{"formula": "hydrogen-passivated Ge(100)-2×1 surface with one hydrogen atom on each dimer atom", "case": "etch step (*Ge)2(*GeH)Ge• + HCl(g) → (*Ge)2(*GeH)GeCl + H(g) (the dangling bond taking Cl from HCl), 1.28 nm² surface cell", "xc": "r²SCAN+rVV10", "Ge-Cl distance at the transition state (a bond that the reaction forms) [Å]": 2.27, "scissile Cl–H bond length in the transition structure [Å]": 1.89, "transition-state imaginary frequency ν‡ (lower limit) [cm⁻¹]": 455}